First-principles data

crystal & space group & method & magnetic moment [μ_B/atom] \\
\hline
brownmillerite-type Sr$_{2}$In$_{2}$O$_{5}$ & - & hybrid DFT (HSE06) & 0.0 \\
monoclinic Bi1 Ir1 O6 Sr2 & #12 & DFT (r2SCAN) & 0.0 \\